First-principles data

mBJ run on Mg2ZnO3 (P3m1), -2.4% biaxial strain in the (0001) plane finished: harmonic mean of the directional hole effective masses = 1.462 mₑ
rev-vdW-DF2 run on Ge2 Sc2 Te5 (P-3m1), uniaxial strain ∥ [11-20]: +1% finished: harmonic mean of the directional hole effective masses = 0.774 mₑ, E_strained − E_unstrained = 0.550 meV/atom, stress along the uniaxial loading direction (positive for tension) = 0.649 GPa
PBE run on Tl3AsS3 (R3m), at 0.5 GPa (remark: doubtful) finished: harmonic mean of the directional hole effective masses = 0.478 mₑ
r2SCAN run on Ba1 I2 O2 Zr1 (P4mm) (remark: doubtful) finished: harmonic mean of the directional hole effective masses = 0.788 mₑ
LDA run on La1 Na1 O6 Ti2 (I-42m) (remark: doubtful) finished: harmonic mean of the directional hole effective masses = 1.940 mₑ
PBE+D3(BJ) run on NbBr5 (I4/m) (remark: doubtful) finished: harmonic mean of the directional hole effective masses = 1.911 mₑ
PBE run on Hf1 O8 Ti2 Zr1 (Pm), (001) in-plane biaxial strain of -0.8% (remark: doubtful) finished: harmonic mean of the directional hole effective masses = 2.946 mₑ
r2SCAN+rVV10 run on PbSnSSe (Amm2), -3% uniaxial strain along [100] finished: harmonic mean of the directional hole effective masses = 0.158 mₑ, E_strained − E_unstrained = 4.594 meV/atom, stress along the uniaxial loading direction (positive for tension) = -1.841 GPa
PBEsol run on MgCdGa4O8 (F-43m) (remark: doubtful) finished: harmonic mean of the directional hole effective masses = 3.402 mₑ
LDA run on Ge1 O8 Si2 Ti1 (P3m1), under an applied pressure of 10 GPa finished: harmonic mean of the directional hole effective masses = 1.721 mₑ
WC run on Be3 Mg3 S8 Zn2 (C2/m), under an applied pressure of 8 GPa finished: harmonic mean of the directional hole effective masses = 0.577 mₑ
r2SCAN run on Hg2 S1 Se3 Zn2 (Pm) finished: harmonic mean of the directional hole effective masses = 0.153 mₑ
PBE run on ordered Mg0.5Zn0.5O (Pmn21), uniaxial strain ∥ [010]: +3% (remark: doubtful) finished: harmonic mean of the directional hole effective masses = 0.904 mₑ
AM05 run on Ag1 Bi1 Hg1 S3 (Cc) finished: harmonic mean of the directional hole effective masses = 0.769 mₑ
PW91 run on Ca1 O6 Sn2 Sr1 (P4/mmm) (remark: doubtful) finished: harmonic mean of the directional hole effective masses = 1.057 mₑ
PBEsol run on Al2 Lu1 O6 Sc1 (I-42m) finished: harmonic mean of the directional hole effective masses = 1.094 mₑ
GLLB-SC run on Cd1 S1 Se1 Zn1 (Pmm2), (001) in-plane biaxial strain of -0.8% finished: harmonic mean of the directional hole effective masses = 0.324 mₑ
GLLB-SC run on Bi1 Cu1 S2 (Pnma), uniaxial strain ∥ [100]: +3% finished: harmonic mean of the directional hole effective masses = 1.663 mₑ
GLLB-SC run on Hf1 O4 Si1 (Cmmm) finished: harmonic mean of the directional hole effective masses = 2.042 mₑ
LDA run on ordered In0.6Ga0.4P (I-4m2), uniaxial strain ∥ [100]: +2.4% finished: harmonic mean of the directional hole effective masses = 0.162 mₑ, E_strained − E_unstrained = 4.196 meV/atom, stress along the uniaxial loading direction (positive for tension) = 2.411 GPa
r2SCAN run on O5 Ta2 (Pmmn) finished: harmonic mean of the directional hole effective masses = 2.150 mₑ
r2SCAN run on lithium niobite (LiNbO2), (0001) in-plane biaxial strain of +2% finished: harmonic mean of the directional hole effective masses = 0.608 mₑ, E_strained − E_unstrained = 12.57 meV/atom, average in-plane normal stress (+ tensile, − compressive) = 10.57 GPa
SCAN run on Ge1 O8 Pb1 Si2 (P3m1) finished: harmonic mean of the directional hole effective masses = 2.312 mₑ
PBE run on Ba1 Pt2 S3 (P41212) finished: harmonic mean of the directional hole effective masses = 1.102 mₑ
PBE run on Br3 Cd2 Cl3 Cs2 (P-6m2) finished: harmonic mean of the directional hole effective masses = 1.030 mₑ
AM05 run on Ag1 Al3 Na2 O6 (C2/c) (remark: doubtful) finished: harmonic mean of the directional hole effective masses = 1.706 mₑ
LDA run on Mg2SnTiO6 (Pmm2) (remark: doubtful) finished: harmonic mean of the directional hole effective masses = 1.833 mₑ
PBE run on O4 Sc1 Ta1 (P-4m2), under an applied pressure of 5 GPa finished: harmonic mean of the directional hole effective masses = 1.131 mₑ
r2SCAN+SOC run on Ba1 Hf1 O6 Sn1 Sr1 (Pmmm) (remark: doubtful) finished: harmonic mean of the directional hole effective masses = 1.217 mₑ
PBEsol run on PbMgFeH6 (F-43m), at 8 GPa (remark: doubtful) finished: harmonic mean of the directional hole effective masses = 1.881 mₑ
r2SCAN run on SiGe5N8 (Pm) (remark: doubtful) finished: harmonic mean of the directional hole effective masses = 7.401 mₑ
r2SCAN run on Ag1 Br2 H1 Mg1 (P2/m) (remark: doubtful) finished: harmonic mean of the directional hole effective masses = 0.917 mₑ